First-principles data

Task: estimate the transition-state theory on RPBE with PBEsol's prefactor result for a single Zn atom adsorbed at the B step edge (triangular microfacet) of Rh(111) (remark: the same calculation in r2SCAN+rVV10 missed its lab check on barriers; the prefactor is assumed, and may be tenfold off).
Answer: single-path rate of adatom descent at the step via atomic exchange at 25 °C 60 s⁻¹, single-path rate of adatom descent at the step via atomic exchange at 100 °C 7800 s⁻¹, single-path rate of adatom descent at the step via atomic exchange at 250 °C 2e+06 s⁻¹ and single-path rate of adatom descent at the step via atomic exchange at 400 °C 4.3e+07 s⁻¹

Q: What does transition-state theory on RPBE with r²SCAN+rVV10's prefactor give for a single adatom of In at a step of type A (square microfacet) on Zn(0001) (remark: the same calculation in r2SCAN+rVV10 missed its lab check on barriers; the prefactor is assumed, and may be tenfold off; only a scale, as the barrier is under 3 kT)?
A: The single-path rate of adatom descent at the step via atomic exchange at 25 °C is 9.6e+10 s⁻¹, the single-path rate of adatom descent at the step via atomic exchange at 100 °C is 1.6e+11 s⁻¹, the single-path rate of adatom descent at the step via atomic exchange at 250 °C is 2.9e+11 s⁻¹ and the single-path rate of adatom descent at the step via atomic exchange at 400 °C is 4e+11 s⁻¹.

Q: What does transition-state theory on RPBE with PBEsol's prefactor give for a single adatom of Zr at a step of type A (square microfacet) on Ru(0001) (remark: the same calculation in r2SCAN+rVV10 missed its lab check on barriers; the prefactor is assumed, and may be tenfold off)?
A: The single-path rate of adatom descent at the step via atomic exchange at 25 °C is 2.6e+06 s⁻¹, the single-path rate of adatom descent at the step via atomic exchange at 100 °C is 4.1e+07 s⁻¹, the single-path rate of adatom descent at the step via atomic exchange at 250 °C is 9.5e+08 s⁻¹ and the single-path rate of adatom descent at the step via atomic exchange at 400 °C is 5.4e+09 s⁻¹.

Q: What does transition-state theory on r²SCAN+rVV10 give for a single Zr atom adsorbed at the B step edge (triangular microfacet) of Ir(111) (remark: this method missed its lab check on barriers; the program warned about an electronic state; the prefactor is assumed, and may be tenfold off)?
A: The single-path rate of adatom descent at the step via atomic exchange at 25 °C is 1.0 s⁻¹, the single-path rate of adatom descent at the step via atomic exchange at 100 °C is 320 s⁻¹, the single-path rate of adatom descent at the step via atomic exchange at 250 °C is 220000 s⁻¹ and the single-path rate of adatom descent at the step via atomic exchange at 400 °C is 8.2e+06 s⁻¹.

Task: estimate the transition-state theory on RPBE with r²SCAN+rVV10's prefactor result for a single adatom of Zn at a step of type A (square microfacet) on Ag(111) (remark: the same calculation in r2SCAN+rVV10 missed its lab check on barriers; the prefactor is assumed, and may be tenfold off).
Answer: single-path rate of adatom descent at the step via atomic exchange at 25 °C 9.4e+08 s⁻¹, single-path rate of adatom descent at the step via atomic exchange at 100 °C 4.2e+09 s⁻¹, single-path rate of adatom descent at the step via atomic exchange at 250 °C 2.3e+10 s⁻¹ and single-path rate of adatom descent at the step via atomic exchange at 400 °C 5.8e+10 s⁻¹

Task: estimate the transition-state theory on PBEsol with r²SCAN+rVV10's prefactor result for a single adatom of Ir at a step of type A (square microfacet) on Re(0001) (remark: the same calculation in r2SCAN+rVV10 missed its lab check on barriers; the prefactor is assumed, and may be tenfold off).
Answer: single-path rate of adatom descent at the step via atomic exchange at 25 °C 4.7 s⁻¹, single-path rate of adatom descent at the step via atomic exchange at 100 °C 1100 s⁻¹, single-path rate of adatom descent at the step via atomic exchange at 250 °C 530000 s⁻¹ and single-path rate of adatom descent at the step via atomic exchange at 400 °C 1.7e+07 s⁻¹